At the PBEsol level, Ag2AlBTe3Se [P1, no. 1] shows a ⟨d_NN⟩ for Te of 2.283 angstrom.
According to PBEsol, Ag2GaBTeSe3 [P1, no. 1] has a ⟨d_NN⟩ for Te of 2.283 angstrom.
At the PBEsol level, ordered AgTe0.25S1.75 [P1, no. 1] shows a ⟨d_NN⟩ for Te of 2.352 angstrom.
According to r²SCAN+D3(BJ), TiTeS2 [Pmn21, no. 31] has a ⟨d_NN⟩ for Te of 2.421 angstrom.
At the HSE06 level, BeAg2SnTe3Se [P1, no. 1] shows a ⟨d_NN⟩ for Te of 2.457 angstrom.
According to HSE06, ordered BeHg2Te2.5Se0.5 [Cm, no. 8] has a ⟨d_NN⟩ for Te of 2.452 angstrom and a ⟨d_NN⟩ for Se of 2.237 angstrom.
According to PBEsol, Ag2AlBTeSe3 [P1] has a ⟨d_NN⟩ for Te of 2.278 angstrom.
According to r²SCAN+D3(BJ), Al2Ga2TeSSe4 [Pm] has a ⟨d_NN⟩ for Te of 2.512 angstrom.